DFT results

When the amorphous Nd0.6Si0.4O1.7/4H-SiC heterojunction is calculated with DFT-r2SCAN (remark: a learned potential made the glass), the insulator density is 5.25 g/cm³ and the insulator's optical permittivity is 3.36.

We ran DFT-r2SCAN on the amorphous Mg0.7Sc0.3O1.15/4H-SiC heterojunction (remark: a learned potential made the glass) and found that its insulator density is 3.20 g/cm³ and its insulator's optical permittivity is 3.33.

When amorphous Hf2Tm2O7 on 4H-SiC is calculated with DFT-r2SCAN (remark: a learned potential made the glass), the insulator density is 9.10 g/cm³ and the insulator's optical permittivity is 3.95.

When the amorphous Ti0.9Al0.1O1.95/4H-SiC heterojunction is calculated with DFT-r2SCAN (remark: a learned potential made the glass), the insulator density is 3.34 g/cm³ and the insulator's optical permittivity is 4.57.

When amorphous Si0.7Hf0.3O1.71N0.19 on 4H-SiC is calculated with DFT-r2SCAN (remark: a learned potential made the glass), the insulator density is 3.91 g/cm³ and the insulator's optical permittivity is 2.65.

We ran DFT-r2SCAN on the amorphous Si0.8Ba0.2O1.8/GaN heterojunction (remark: a learned potential made the glass) and found that its insulator density is 2.91 g/cm³ and its insulator's optical permittivity is 2.31.

We ran DFT-r2SCAN on the amorphous Zn0.6B0.4O1.2/4H-SiC heterojunction (remark: a learned potential made the glass) and found that its insulator density is 3.85 g/cm³ and its insulator's optical permittivity is 2.88.

We ran DFT-r2SCAN on the amorphous Ta0.9Al0.1O2.4/4H-SiC heterojunction (remark: a learned potential made the glass) and found that its insulator density is 6.53 g/cm³ and its insulator's optical permittivity is 3.79.